## LiTlCrO4 (P6_3, #173)
DFT (r2SCAN) results
shear modulus: 12.8 GPa
Young's modulus: 34.0 GPa
Poisson ratio: 0.32
density: 4.85 g/cm³
hydrostatic bulk modulus: 31.4 GPa
universal anisotropy index: 0.21